Calculated properties

[MACE-MPA-0 (machine-learned potential)] monoclinic Sn2CdBeSb3As [#8]: E_f = -0.04 eV atom⁻¹
[DFT-HSE06] rhombohedral ordered In0.25Al0.75P0.25Sb0.75 [#160]: theoretical Eg^dir = 0.971 eV, orientationally averaged effective hole mass (harmonic average) = 0.199 m₀
[DFT-r2SCAN] orthorhombic strontium copper oxide SrCu3O4 [#65], -1% strain applied along the [010] axis: unit-cell parameter a = 5.489 Å, unit-cell edge length b = 10.81 Å, c = 3.568 Å, crystallographic density Dx = 5.371 g/cm^3, average distance from each atom to its closest neighbor = 2.009 Å, shortest Sr–neighbor distance in the first coordination shell = 2.636 Å
[DFT-r2SCAN] monoclinic scandium aluminum oxide ScAlO3 [#11], +3% isotropic strain within the (100) plane: low-frequency dielectric constant = 10.7
[r2SCAN+D3(BJ)] ScHBrI [R3m]: volume = 21.5 Å^3/atom
[DFT-r2SCAN] tetragonal ordered Ti0.25Hf0.75 [#123]: theoretical bandgap energy = 0.00 eV
[DFT-HSE06] tetragonal RuCaSrBaO6 [#82]: frequency of the highest optical mode at Γ in the computed cell = 775.1 1/cm, maximum spin magnetic moment on a single atom = 1.164 Bohr magnetons
[PET-MAD-S 1.6 (machine-learned potential)] tetragonal WPt2In intermetallic [#123]: G_VRH = 60.39 GPa, Young's modulus (Voigt–Reuss–Hill average) = 163.0 GPa, C11 = 277.5 GPa, C12 = 149.2 GPa, C13 = 122.7 GPa, C33 = 279.3 GPa